First-principles data

formula	case	theory	imaginary vibrational frequency of F in the fixed host (lowest of three modes) [cm⁻¹]	vibrational frequency of F in the fixed host (middle of three modes) [cm⁻¹]	vibrational frequency of F in the fixed host (highest of three modes) [cm⁻¹]
atomic F on the Si-terminated tetragonal WSi2(112) surface	the most weakly bound atom of an adsorbed layer of 4.8 F atoms/nm² (4 per cell), with the others left on the surface, most stable site	rev-vdW-DF2	61	124	621